At the r2SCAN level, Li11N4H (P6_3mc, #186) shows a total magnetic moment per atom of 0.00 Bohr magnetons per atom.
At the r2SCAN level, MnFe5Si4 (R-3m) (remark: the magnetic order is undecided) shows a total magnetic moment per atom of 0.35 Bohr magnetons per atom.
According to r2SCAN, LiGaSiO4 (Imma, #74) has a total magnetic moment per atom of 0.00 Bohr magnetons per atom.
According to r2SCAN, ScIrO3 (R-3, #148) has a total magnetic moment per atom of 0.00 Bohr magnetons per atom.
According to r2SCAN, Y5Ru2Sb (I4/mcm, #140) has a total magnetic moment per atom of 0.00 Bohr magnetons per atom.
At the r2SCAN level, Ba4Hf2C2O7 (P4/mmm) shows a total magnetic moment per atom of 0.00 Bohr magnetons per atom.
At the rev-vdW-DF2 level, PtSe4 (P2_1/c, #14) shows a total magnetic moment per atom of 0.00 Bohr magnetons per atom.
At the r2SCAN+rVV10 level, ordered K0.5Na0.5SbS2 (C2, #5) shows a total magnetic moment per atom of 0.00 Bohr magnetons per atom.
At the r2SCAN level, PtGa (P213) shows a total magnetic moment per atom of 0.00 Bohr magnetons per atom.
At the PBEsol level, La3AuN (Cmcm, #63) shows a total magnetic moment per atom of 0.00 Bohr magnetons per atom.
At the r2SCAN level, Ba2GaNbO6 (P-3m1, #164) shows a total magnetic moment per atom of 0.00 Bohr magnetons per atom.
According to r2SCAN+rVV10, KNaNi2Rh2AlSi3 (P4/nmm, #129) has a total magnetic moment per atom of 0.00 Bohr magnetons per atom.
According to r2SCAN+rVV10, TeO2 (P3_221, #154) has a total magnetic moment per atom of 0.00 Bohr magnetons per atom.
According to HSE06, KBaSnTaO6 (F-43m, #216) has a total magnetic moment per atom of 0.00 Bohr magnetons per atom.
According to r2SCAN, NiCr7N8 (P4/mmm, #123) has a total magnetic moment per atom of 0.25 Bohr magnetons per atom.
According to r2SCAN+rVV10, Y2Te5O13 (P-1, #2) has a total magnetic moment per atom of 0.00 Bohr magnetons per atom.
According to r2SCAN, NiPd2Al2Si (P2_12_12_1, #19) has a total magnetic moment per atom of 0.00 Bohr magnetons per atom.
At the LDA level, Sc4Zr2Cu8Be12Zn3 (I4/mmm, #139) shows a total magnetic moment per atom of 0.00 Bohr magnetons per atom.
According to r2SCAN+rVV10, RaCO3 (Pnma, #62) has a total magnetic moment per atom of 0.00 Bohr magnetons per atom.
At the r2SCAN+rVV10 level, Ce2MnN3 (Immm, #71) shows a total magnetic moment per atom of 0.00 Bohr magnetons per atom.
According to r2SCAN, KTa3O8 (Cmcm, #63) has a total magnetic moment per atom of 0.00 Bohr magnetons per atom.
According to r2SCAN, Ti3Co4Be7Si (Immm, #71) has a total magnetic moment per atom of 0.00 Bohr magnetons per atom.
At the r2SCAN+U level, CrNbMo2O10 (Pmn2_1, #31) shows a total magnetic moment per atom of 0.00 Bohr magnetons per atom.
At the r2SCAN level, Bh CoPt (P-6m2, #187) shows a total magnetic moment per atom of 1.18 Bohr magnetons per atom. When CoPt (CuAu type, P4/mmm) is measured, the saturation moment per atom is 1 μB (0 K, ordered state).